Calculated properties

The C-F pair (interstitial C and interstitial F) in CuAl2 (I4/mcm) (θ phase structure, 96-site supercell) was studied in RPBE on rescaled r²SCAN geometries (remark: not checked against measurements; the interaction reaches far, so further shells and periodic images may matter; only an order of magnitude, with no vibrational entropy), where its log₁₀ K_eq for the pairing reaction X + Y ⇌ XY at 100 °C (dilute limit, concentrations normalized per host atom) equals 3.7 and its log₁₀ K_eq for the pairing reaction X + Y ⇌ XY at 400 °C (dilute limit, concentrations normalized per host atom) equals 2.5. N on O's site next to Si on Hf's site in HfSiO4 (I41/amd) (charge 0, spin 1/2, about Cs symmetry, nucleus: O with 2 Si at 1.66 to 1.80 Å and 1 Hf at 2.48 Å, 2.64 Å from the atom with the most spin, mean of 2 alike) was studied in r²SCAN on HSE06 geometries (remark: in a test radical the isotropic part was over 25% off the all-electron value), where its isotropic ¹⁷O hyperfine constant A_iso equals -8.22 MHz and its ¹⁷O anisotropic HFCC A_aniso (A∥ = A_iso + 2A_aniso) equals -3.83 MHz. Within rev-vdW-DF2//r²SCAN+rVV10, a hydroxylated MgO (111) facet (initially 13.1 bridging OH/nm²) at a surface uptake of 8.7 HCl/nm² (0.92 nm² cell) (remark: a rebuilt layer, which a real surface needn't reach) is found to have a surface-modification-induced change in vacuum level relative to the electrostatic potential at the slab center of 3.95 eV. Within HSE06//r²SCAN+rVV10, the reaction 1/2 O2(g) → O(surface) on Ge(111), with one H on each top Ge atom, after adsorbing 7.2 O per nm² (1.25 nm² cell) (remark: r2SCAN+rVV10 missed its lab check on metals) is found to have a cumulative average reaction energy up to this coverage, starting from zero of -2.50 eV and an average ΔE of reaction over the coverage range from 2.4 per nm² to the present coverage of -2.50 eV. An N atom (bonded to H, C and Si, and to Si of the surface) of intact adsorbed SiH2(NHtBu)2 on dehydrated a-SiO2 (strained, exposed Si sites, 1.4 free OH nm⁻²) (coverage 0.69 per nm²) was studied in HSE06 ΔSCF on r²SCAN+rVV10 geometries (remark: not checked against measurements; one small patch, and a learned potential made the glass; the surface is metastable, as it has a lower form), where its core-level N 1s binding-energy shift (relative to N bonded to H, C and Si in gaseous SiH2(NHtBu)2) equals 2.49 eV. the gas-phase protolysis Rh(acac)(cod) + (CH3)2NNH2 → Rh(CH3N(CH3)NH)(cod) + Hacac (Hacac: acetylacetone (enol), acac: acetylacetonate, cod: 1,5-cyclooctadiene) was studied in PW6B95-D3(BJ)//ωB97X-D3(BJ) (remark: the same calculation in ωB97M-V missed its lab check on transition metals' reaction enthalpies), where its ΔH of reaction at 298 K equals 93.7 kJ/mol. Br-covered InP(110) at a coverage of 12.2 Br atoms/nm², starting from the clean surface (1.47 nm² cell) was studied in RPBE//r²SCAN+rVV10 (remark: a rebuilt layer, which a real surface needn't reach; r2SCAN+rVV10 missed its lab check on level shifts), where its surface-modification-induced change in vacuum level relative to the electrostatic potential at the slab center equals 1.00 eV. the reaction ZrCp2Cl2* + AlCl2* → ZrCp2Cl* + AlCl3* on Al-terminated D023-ZrAl3(110) was studied in RPBE//rev-vdW-DF2 (remark: a lower minimum lies just before the saddle), where its reaction barrier referenced to the separately adsorbed reactants equals 0.32 eV. The band of the Hf-N stretch of N bonded to two C and Hf (mixed with the rock of CH3 bonded to N; one mode per cell) at the reacting site after the step N-H* + Hf(NMe2)4 → N-Hf(NMe2)3* + HNMe2 on β-Si3N4(0001) with 6.0 NH2 and 6.0 NH per nm² (1.5 nm² cell) was studied in r²SCAN+rVV10 (remark: not checked against measurements; the product may have lower forms; less sure, as it couples to atoms that were held), where its IR intensity per cell with the field normal to the surface equals 5.5 km/mol. The ligand transfer F* + TiCl4 → Cl* + TiFCl3, which hands Cl to a top Al atom (originally bonded to 3 O and 3 F; already with 1 Cl in place of as many F) on fluorinated α-Al2O3 (0001) surface with an F coverage of 15.3 nm⁻² (1.37 nm² cell) was studied in ωB97M-V//r²SCAN+rVV10 (remark: r2SCAN+rVV10 missed its lab check on barriers; a higher saddle may lie on the way; a surface atom is also pulled from its site; the product has a lower form), where its E_a,overall (largest rise from any state to a later one, incl. desorption) equals 2.61 eV. Within DFT-r2SCAN, an O atom (bonded to 2 In and 1 Ga; 3.41 Å from the defect) at an O vacancy holding one H (charge +1; as H on metal; the missing O was bonded to 3 In and 1 Ga; nearest metals In at 2.0 Å, In at 2.1 Å, Ga at 2.4 Å, In at 2.6 Å and In at 3.8 Å) in amorphous In-Ga-O with In:Ga = 1:1 (remark: not checked against measurements; a learned potential made the glass; without the cell's charged background, about 0.2 eV higher per unit of positive charge; with the core hole its sign may differ) is found to have an initial-state ΔBE(O 1s) vs. the O mean in the defect-free film of 0.10 eV and a defect-induced initial-state shift in the O 1s binding energy of the same atom of 0.00 eV. Within HSE06 on r²SCAN geometries, Ni_{i} diffusion in TaN (P-62m) (remark: not checked against measurements; a hybrid on so coarse a k-mesh is unreliable in a metal) is found to have an activation energy for migration in the [001] direction of 1.79 eV. Within r²SCAN ΔSCF on r²SCAN+rVV10 geometries, a surface W atom (bonded to 10 W, and to F and C of the adsorbate; 0.1 Å above the adsorbate-free surface's top heavy atom) beside reacted CF2 (split into CF (on W) and F (on W)) on uncovered (110) face of tungsten (coverage 0.88 per nm²) (remark: its lab check passed, but had no case like this; other products may be lower) is found to have a W 4f7/2 core-level binding energy relative to E_F (calibrated against one experimental peak) of 31.50 eV, a W 4f7/2 CLS relative to the substrate component of 0.11 eV, a W 4f7/2 XPS shift due to initial-state effects, measured from the substrate's own peak of 0.34 eV and a W 4f7/2 final-state shift vs. the substrate line of -0.23 eV. Within binary-encounter-Bethe (BEB) theory on Hartree-Fock orbitals with an ωB97M-V threshold, gaseous Ni(CO)2(py) (name: dicarbonyl(pyridine)nickel) (remark: not checked against measurements; its ionization threshold is unsure) is found to have a total electron ionization cross section at 8 eV of 0.169 Å², a total electron ionization cross section at 10 eV of 0.532 Å², a total electron ionization cross section at 12 eV of 1.18 Å² and a total electron ionization cross section at 15 eV of 2.42 Å². Within ωB97M-V/SMD//B3LYP-D4, the fourth intermediate in the aqueous cleavage of the Si-N bond of Si(NH2)2(OH)-NHSiH3 (a cluster model of silicon nitride) by H3PO4 (6 further explicit waters, etchant at 1 mol/L, associative path; at this point: adduct) is found to have a bond order (Wiberg) of the Si–N linkage to the departing fragment of 0.62, an IAO atomic charge at the Si centre of 1.74 e and a leaving-nitrogen IAO charge of -1.15 e. Within DFT-r2SCAN, an O atom (bonded to 2 Ga; 3.58 Å from the defect) at interstitial H (charge +1; as a hydroxyl; nearest metals Ga at 2.4 Å, In at 2.7 Å, Ga at 3.0 Å, Zn at 3.1 Å and Ga at 3.4 Å) in amorphous phase of In-Ga-Zn-O with 1:4:1 cation stoichiometry (remark: such values missed their lab check; a learned potential made the glass) is found to have a ¹⁷O quadrupole coupling C_Q (eQV_zz/h) of -5.12 MHz and an asymmetry η_Q of the quadrupole coupling tensor of 0.55. Ni on Ti's site in anatase TiO2 (I41/amd) (net spin 1 μB at charge +1 and 0 μB at charge 0) was studied in DFT-HSE06 (remark: the same atoms are lower as another defect; the host itself traps this carrier about as well), where its trap level E_t − E_v (+1/0) equals 0.82 eV and its trap depth E_c − E_t (+1/0) equals 2.85 eV. Within r²SCAN+rVV10, polar orthorhombic (Pca21) Hf0.5Zr0.5O2 with Lu on 6.25% of the cation sites and compensating vacancies on 1.56% of the O sites ((001) film at +2% biaxial strain, one quasi-random Hf15Zr15Lu2O63 cell, uniform polarization reversal with the polar and spacer layers swapping roles) (remark: this method missed its lab check; the path passes a structure below both polar states; real films switch at far lower fields) is found to have an intrinsic coercive field from the maximum slope of the switching path, forward of 27.9 MV/cm and an intrinsic coercive field from the maximum slope of the switching path, backward of 22.8 MV/cm. Within rev-vdW-DF2 with spin-orbit coupling, the SWSe/SeWS bilayer of Janus WSSe in the AbA BcB configuration (at -4% biaxial strain, sites lettered from the bottom, anions in capitals) (remark: not checked against measurements) is found to have a vacuum-aligned VBM at K (upper-side vacuum) of -5.711 eV, a layer 1 contribution to the VBM (layers counted from the bottom) of 2 %, a layer 2 contribution to the VBM (layers counted from the bottom) of 98 %, a CBM at 0.56 of Γ→K vs. vacuum (top surface) of -4.658 eV, a layer-resolved CBM weight (layer 1, numbered bottom to top) of 54 % and a layer-resolved CBM weight (layer 2, numbered bottom to top) of 46 %. A Zr–Be defect pair (Zr_{Al}–Be_{Al}) in wurtzite AlN (charge +1, C1 symmetry) was studied in HSE06 at r²SCAN's lattice, where its mean separation of the defect's beryllium atom from 3 neighbouring nitrogen atoms equals 1.704 Å. Within RPBE//rev-vdW-DF2, the reaction H2* + Cl* → HCl* + H* on Si-terminated IrSi(011) (axes b < a < c) precovered with 8.9 Cl per nm² (1.57 nm² cell) is found to have a reaction barrier referenced to the separately adsorbed reactants of 0.75 eV and a reverse reaction barrier with respect to separately adsorbed products of 1.71 eV. Within DFT-HSE06, arsenic vacancy near the Al2O3/In0.5Ga0.5As(110) interface (9.1 Å into the In0.5Ga0.5As from interface 2, the lower (110) face of In0.5Ga0.5As against Al2O3, at a site bonded to 2 Ga + 2 In) (remark: one site in one model; one charge is only metastable; the defect moves or rebonds away from this site; this method missed its lab check; includes rebonding) is found to have a mass-weighted distortion ΔQ (-2/-3) of 5.6 amu^½ Å. Within HSE06 on r²SCAN geometries, an O atom (bonded to 3 Ga; 3.03 Å from the defect) at interstitial H (charge +1; as a hydroxyl; nearest metals Ga at 2.3 Å, Zn at 2.5 Å, Zn at 2.5 Å, Ga at 2.9 Å and Ga at 3.1 Å) in amorphous Ga-Zn-O with Ga:Zn = 2:1 (remark: such values missed their lab check; a learned potential made the glass) is found to have a ¹⁷O quadrupole coupling C_Q (eQV_zz/h) of 5.42 MHz. Within DFT-HSE06, the Sb–vacancy pair (Va_{Si}–Sb_{Si}) in diamond cubic Si (Fd-3m) (in its lowest form at each charge) (remark: the spin is unsure) is found to have a relaxation volume ΔV_rel of the +1 charge state, Fermi energy at the valence band edge of -6.2 Å3, a relaxation volume in charge state +1 with the Fermi level at the conduction band minimum of -9.1 Å3, a (dE_f/dε_∥)_min over orientations, (001) biaxial strain, tension positive, q = +1, E_F = E_VBM of -29 meV/%, a max. slope of formation energy vs. (001) biaxial tensile strain across orientational variants of the defect, q = +1, E_F = VBM of 201 meV/%, a strain sensitivity of the defect formation energy under [110] uniaxial tensile stress, signed minimum over orientations (q = +1, Fermi level at VBM) of -39 meV/% and an upper limit over orientations of the formation energy vs. tensile strain slope, uniaxial stress along [110], charge +1, Fermi energy at the valence band edge of 150 meV/%. Within DD-RSH-CAM, a substitutional Rh impurity at the Ga site in luzonite-type Ga0.75Al0.25As (an ordered alloy) (remark: less sure for a partly filled d or f shell) is found to have a trap level E_t − E_v (+1/0) of 0.38 eV, a trap depth E_c − E_t (+1/0) of 1.51 eV, a trap level E_t − E_v (0/-1) of 0.69 eV and a trap depth E_c − E_t (0/-1) of 1.20 eV. gaseous ScCp2 (name: bis(cyclopentadienyl)scandium) was studied in binary-encounter-Bethe (BEB) theory on G0W0 levels//ωB97X-D3(BJ) (remark: not checked against measurements), where its electron-impact ionisation rate coefficient for Maxwellian electrons at kT = 2 eV equals 2.7e-15 m³/s, its electron-impact ionisation rate coefficient for Maxwellian electrons at kT = 3 eV equals 1.3e-14 m³/s, its electron-impact ionisation rate coefficient for Maxwellian electrons at kT = 5 eV equals 5.7e-14 m³/s and its electron-impact ionisation rate coefficient for Maxwellian electrons at kT = 10 eV equals 2.4e-13 m³/s. Within r²SCAN+rVV10, the band of the antisymmetric C-H stretch of CH3 bonded to Al (2 modes per cell) at the reacting site before the step Cl* + AlMe2* → AlMe2Cl (earlier: AlMe2Cl monomer dissociates at its bond to Cl) on bare Ir(111) (1.0 nm² cell) (remark: not checked against measurements) is found to have an IR intensity per cell with the field normal to the surface of 0.3 km/mol. the elementary step Si2H6* → 2 SiH3* on a NbSi2(10-12) slab with Si termination and 7.8 CH3O/nm² precoverage (1.53 nm² cell) was studied in rev-vdW-DF2 (remark: not checked against measurements; the surface itself rearranges; an adsorbed state may be short-lived; it may split as it lands; the layer rearranges into a higher form than its reference, and a lower one may exist), where its ΔE of reaction with adsorbates at infinite separation equals 0.28 eV. One impact of a neutral 25 eV Ar atom on Cu(110) without adsorbates (incident along the normal, on a line that passes 1.25 Å from Cu at the top and 1.01 Å from Cu 1.1 Å below the top, slab at 0 K, depths below the host's highest atom, negative above it) was studied in r²SCAN molecular dynamics (remark: one trajectory, not a mean), where its kinetic energy of the impinging particle at a simulation time of 1.2 fs equals 25.03 eV, its kinetic energy of the impinging particle at a simulation time of 7.1 fs equals 25.03 eV, its kinetic energy of the impinging particle at a simulation time of 13 fs equals 24.91 eV, its kinetic energy of the impinging particle at a simulation time of 19 fs equals 24.20 eV, its kinetic energy of the impinging particle at a simulation time of 25.1 fs equals 20.47 eV and its kinetic energy of the impinging particle at a simulation time of 32.3 fs equals 13.02 eV. a rearranged configuration of clean monoclinic ZrO2(001) after HF adsorption at 16.8 molecules/nm² (1.07 nm² cell) was studied in HSE06//r²SCAN+rVV10 (remark: a rebuilt layer, which a real surface needn't reach), where its VBM of the upper half of the slab vs. vacuum equals -8.95 eV and its E_CBM − E_vac for the slab's top half equals -3.08 eV. Zn on Si's site in zinc-blende SiGe (F-43m) (an ordered alloy, charge -1, spin 1/2, about Cs symmetry, nucleus: Ge with 3 Si at 2.38 to 2.39 Å and 1 Zn at 2.50 Å, with the most spin) was studied in DFT-HSE06 (remark: probably depends on the cell's size; the isotropic part lacks core polarization), where its principal HFCC A(⁷³Ge), smallest in magnitude equals -25.3 MHz, its principal HFCC A(⁷³Ge), intermediate in magnitude equals -25.4 MHz and its principal ⁷³Ge HFCC of greatest magnitude equals -66.3 MHz. pyridine molecule adsorbed on bare Re(0001) (coverage 0.95 per nm², intact) was studied in rev-vdW-DF2 (remark: the same calculation in r2SCAN+rVV10 missed its lab check), where its adsorbate binding energy E_b (more negative = stronger binding) equals -2.24 eV.